First-principles data

According to AM05, TaNi (P4/mmm, tetragonal) (in the TaPd lattice) has an electronic density of states near the Fermi level (within about 0.2 eV) of 0.983 states/eV per atom, a Fermi-surface average of v$_F$ of 4.130 10⁵ m/s and a highest spin moment of any atom of 0.000 μ_B.
According to SCAN, Ti$_4$N (Pm$\bar{3}$m, cubic) has an electronic density of states near the Fermi level (within about 0.2 eV) of 0.941 states/eV per atom.
At the HSE06 level, Y$_2$Ni$_2$Ga (Immm, orthorhombic) shows an electronic density of states near the Fermi level (within about 0.2 eV) of 0.437 states/eV per atom.
According to TM, IrB (Pnma) has an electronic density of states near the Fermi level (within about 0.2 eV) of 0.115 states/eV per atom.